DFT results

VMoSi (vanadium molybdenum silicide) in P-62m
functional: MACE-MPA-0 (machine-learned potential)
elastic stiffness constant C44: 69.85 GPa
Γ-point frequency of the computational cell's topmost phonon branch: 433.0 cm^-1
VRH Poisson's ratio: 0.324
polycrystalline longitudinal elastic wave velocity v_l: 6.590 km s⁻¹
speed of sound (shear waves, polycrystal): 3.362 km s⁻¹
Debye characteristic temperature from elastic data: 463.0 K

Ni2AgCuIn2 in P3m1
functional: MACE-MPA-0 (machine-learned potential)
elastic stiffness constant C44: 22.05 GPa
VRH Poisson's ratio: 0.421
polycrystalline longitudinal elastic wave velocity v_l: 3.844 km s⁻¹
speed of sound (shear waves, polycrystal): 1.422 km s⁻¹
Debye characteristic temperature from elastic data: 192.3 K

Mg-Au-Ag-Al compound MgAu2AgAl2 in P-3m1
functional: PET-MAD-S 1.6 (machine-learned potential)
elastic stiffness constant C44: 22.68 GPa
VRH Poisson's ratio: 0.348
polycrystalline longitudinal elastic wave velocity v_l: 3.835 km s⁻¹
speed of sound (shear waves, polycrystal): 1.850 km s⁻¹
Debye characteristic temperature from elastic data: 241.4 K

PbSnAlNaO6 in R3
functional: SevenNet-0 (machine-learned potential)
elastic stiffness constant C44: 54.44 GPa
Γ-point frequency of the computational cell's topmost phonon branch: 610.2 cm^-1
energy relative to the composition-weighted average of NaAlPb2O6 and NaAlSn2O6 in their R3 forms: 6.114 meV per atom
VRH Poisson's ratio: 0.284
polycrystalline longitudinal elastic wave velocity v_l: 5.378 km s⁻¹
speed of sound (shear waves, polycrystal): 2.952 km s⁻¹